With rev-vdW-DF2, we obtain for C₅Ta₃Ti₂ (space group C2/m) an average DOS within approximately ±0.2 eV of the Fermi level of 0.310 states/eV per atom.